Simulation summary

crystal	symmetry	theory	volume per atom [Å3/atom]
Ti3VSi4	Pmmm	MACE-MPA-0 (machine-learned potential)	14